Computed values

compound & space group & case & functional & net spin moment of the cell [μB] & largest spin moment on one atom [μB] \\
\hline
ordered MgS$_{0.5}$Se$_{0.5}$ & No. 160 & In$_{Mg}$ (next to 3 S and 1 Se), 1-in-14 replacement & PBEsol & 0.923 & 0.238 \\